DFT-r2SCAN run on HfVIr (Imma) finished: shear modulus μ = 93 GPa, E-modulus = 247 GPa
r2SCAN, with independent particles run on stannite Cu₂HgSnS₄ finished: thin-film extinction coefficient (k) at λ = 365 nm = 0.75, film RI at 365 nm = 2.92
r2SCAN+rVV10 run on Bi₃OTe₃(112̄2) surface (P6₃/m) finished: workfunction = 4.00 eV
DFT-r2SCAN run on Hf2Pd (I4/mcm) finished: D_calc = 13.14 g/cm³, decomposition energy (negative if stable) = 67 meV/atom, E_coh per atom = 6.06 eV atom⁻¹, DOS at the Fermi level = 0.73 per eV per atom
DFT-r2SCAN run on Sr₃Cu₂Si₃ (Cmcm) finished: E_f = -0.40 eV atom⁻¹
Boltzmann equation in the hybrid HSE06, with V's mass set to 24.3 run on Mg₄VO₅ (C2/m), temperature: 300, mass of: V, mass: 24.3 (remark: without scattering by spins) finished: HSE06 Boltzmann-transport mean phonon thermal conductivity at 300 K with mass substitution on one element = 32.47 W/m-K, largest eigenvalue of the κ_l tensor at 300 K (Peierls–Boltzmann equation, HSE06, mass of one species rescaled) = 37.33 W/m-K, lattice thermal conductivity along the least conductive direction at 300 K (BTE, HSE06, atomic mass of one element changed) = 26.90 W/m-K, κ_ph along the most conductive direction divided by κ_ph along the least conductive at 300 K (Peierls–Boltzmann equation, HSE06, one element's mass artificially changed) = 1.39, directionally averaged lattice thermal conductivity of the isotopically pure crystal at 300 K from the Boltzmann transport equation using HSE06, with an altered atomic mass for one element = 35.05 W/m-K, a-axis phonon thermal conductivity κ_ph at T = 300 K from HSE06 Boltzmann transport with one element's mass artificially changed = 32.41 W/m-K
Boltzmann equation in r2SCAN run on Gd₃GaO (Pm3̄m) (remark: without scattering by electrons or spins; metallic, and in good metals electrons carry most of the heat; the lattice part leaves out scattering by electrons, so may be too high) finished: ratio of κ_L in the most conductive direction to that in the least conductive at 300 K (Boltzmann transport, r²SCAN) = 1.00, worst-direction phonon thermal conductivity k_ph at 300 K (Boltzmann transport, r2SCAN) = 4.01 W/m-K, average lattice thermal conductivity at 300 K (r2SCAN) = 4.01 W/m-K
DFT-r2SCAN run on La6BO6N3 (Cmc21) finished: D_calc = 6.47 g/cm³, decomposition energy (negative if stable) = -20 meV/atom, E_coh per atom = 6.74 eV atom⁻¹; vs lab value: La6BO6N3 (orthorhombic, Cmcm): density 6.437 g/cm³ (calculated from X-ray cell)
DFT-r2SCAN run on ordered Hf₀.₇₅Zr₀.₂₅O₂ (I4̄2m) finished: magnetic moment per atom = 0.00 Bohr magnetons per atom
r2SCAN+rVV10 run on Ge₂Se₃ (Pnma) finished: V/N = 23.7 A^3/atom
DFT-HSE06 run on SrGaAsO (P6₃mc) finished: calculated E_g (direct) = 2.13 eV, bandgap calculated with spin–orbit coupling (SOC) = 2.03 eV, D_calc = 4.95 g/cm³, decomposition energy (negative if stable) = -93 meV/atom
HSE06, on the structure from r2SCAN run on YZr₅O₁₂ (P1) finished: ε_∞ = 4.96
DFT-HSE06 run on Ti₃SiO₈ (P4̄3m), temperature: 300 finished: BTE-calculated κ_latt in the direction of easiest heat flow at 300 K (DFT-HSE06) = 3.51 W/m-K, average lattice thermal conductivity without isotope scattering at 300 K from the Boltzmann transport equation using HSE06 = 3.51 W/m-K, four-phonon scattering fraction for heat-carrying phonons at 300 K (BTE, HSE06) = 12.3 %, phonon mean free path at 50% cumulative lattice thermal conductivity at 300 K (BTE, HSE06) = 2.1 nm, lattice contribution to the a-axis thermal conductivity at 300 K (HSE06 + BTE) = 3.51 W/m-K, HSE06-BTE κ_l ∥ b at 300 K = 3.51 W/m-K
r2SCAN+rVV10 run on Ca3Al3N5 (P-1) finished: magnetic moment per atom = 0.00 Bohr magnetons per atom
DFT-r2SCAN run on W₇Cr (R3̄m) finished: E_f = 0.07 eV atom⁻¹
G0W0@r2SCAN run on SrV2O5 (Pmmn), start: r²SCAN finished: r2SCAN+G0W0 band gap = 2.55 eV, spin-conserving E_g^dir (G0W0/r²SCAN) = 2.60 eV, CBM exchange splitting ΔE_ex (G₀W₀/r²SCAN) = 0.00 eV, valence band edge spin splitting (G0W0 on r2SCAN) = 0.00 eV